At the r²SCAN+D3(BJ) level, C2H3AuClN [No. 11] (at a pressure of 0.5 GPa) shows a longest Cl bond length in the first coordination shell of 2.282 Å and a relative change in volume ΔV/V_0 of -3.687 %.